First-principles data

[r2SCAN+rVV10] C₂₀H₁₀F₂N₂O₂ [P2₁/c]: E_f = -0.2 eV atom⁻¹